{"formula": "AlHfTaO6", "sg": "No. 102", "xc": "HSE06", "calculated band gap [eV]": 4.53}
{"formula": "ordered Ba0.5Sr0.5AlGeN3", "sg": "No. 26", "xc": "HSE06", "calculated band gap [eV]": 3.33}
{"formula": "LaB3C3", "sg": "No. 223", "xc": "G0W0 with spin-orbit coupling", "calculated band gap [eV]": 1.27}
{"formula": "CsSn15Te15I", "sg": "P1", "xc": "HSE06", "calculated band gap [eV]": 0.60}
{"formula": "Ni2Te3", "sg": "R-3c", "xc": "r²SCAN", "calculated band gap [eV]": 0.00}
{"formula": "CsTlTe2", "sg": "I4/mcm", "xc": "r²SCAN+rVV10", "calculated band gap [eV]": 0.50}
{"formula": "TlIn2F7", "sg": "No. 12", "xc": "HSE06", "calculated band gap [eV]": 4.92}
{"formula": "Li3SrSiO3N", "sg": "No. 2", "xc": "r²SCAN", "calculated band gap [eV]": 3.92}